crystal, symmetry, system, method, remark, substitution energy [eV]
Sr4Zn, No. 139, "Ga(Zn), 1 out of 5", PET-OMat-S (machine-learned potential), -, -0.39
β-PbO2, P42/mnm, "C substituting for O, 1 in 16", DFT-PBEsol, -, 6.77
Mo2GaC MAX phase, P63/mmc, "Co substituting for Ga, 1 in 8", DFT-r2SCAN, -, 1.34
indium orthovanadate-V, -, "Mn(In), 1 out of 4", r2SCAN+rVV10, -, -0.14
Ca2Ag6Zn, No. 164, "Cu(Ag), 1 out of 18", r2SCAN+rVV10, doubtful: it includes the strain energy of another functional's geometry, 0.31
NbIr3, Pm-3m, "Li substituting for Nb, 1 in 8", DFT-HSE06, doubtful: it includes the strain energy of another functional's geometry, 2.78
Pt2B, No. 194, "Ti(Pt), 1 out of 16", DFT-r2SCAN, -, -1.44
4H-germanium, -, "Cl(Ge) (site 2 of 2), 1 out of 72", DFT-PBEsol, doubtful, 1.35
SrRh2B2, No. 70, "Ta(Sr), 1 out of 8", DFT-HSE06, -, 4.21
Hg8SeTe7, P-42m, "Bi substituting for Te (site 2 of 4), 1 in 14", SCAN+rVV10, -, 0.87
Y2Rh3PdGa4, No. 21, "Ti(Y), 1 out of 6", DFT-PBEsol, -, 2.32
tetragonal platinous sulfide, -, "Sn(Pt), 1 out of 16", r2SCAN+rVV10, -, 0.79
antiperovskite rubidium auride oxide, No. 221, "Cl(O), 1 out of 7", SevenNet-0 (machine-learned potential), -, -1.15
InGa2As3, No. 1, "Pb(In), 1 out of 6", DFT-r2SCAN, doubtful, 1.36
YRh4Ga6, No. 187, "Fe(Rh) (10-fold site), 1 out of 12", DFT-r2SCAN, -, 2.35
Ta7Mo, No. 10, "W(Ta) (site 2 of 4), 1 out of 28", DFT-r2SCAN, -, -0.11
stannite Cu2HgSnS4, -, "Se(Sn), 1 out of 5", PET-OMat-S (machine-learned potential), -, 2.37
FeIr3, No. 123, "Mo(Ir) (site 1 of 2), 1 out of 24", DFT-HSE06, doubtful: the cell isn't fully relaxed, 0.10
Hf2Ge, No. 140, "Au(Hf), 1 out of 16", DFT (LDA), doubtful: it includes the strain energy of another functional's geometry, 1.83
Ti2Zn5Sn, Pbam, "Mo substituting for Ti, 1 in 8", DFT-HSE06, -, 0.90
Sn5Ge7, P3, "P substituting for Ge (next to 1 Ge and 3 Sn), 1 in 21", OFR2, doubtful: it includes the strain energy of another functional's geometry, 0.12
cadmium diarsenide (CdAs2), No. 98, "Ca(Cd), 1 out of 16", DFT-PBEsol, -, -1.62
6R-tantalum(IV) selenide, -, "Ba(Ta) (site 2 of 2), 1 out of 8", r2SCAN+SOC, doubtful: it includes the strain energy of another functional's geometry, 2.33
SrPt3P, No. 12, "Al(Pt) (12-fold site), 1 out of 18", BEEF-vdW, doubtful: it includes the strain energy of another functional's geometry, 0.10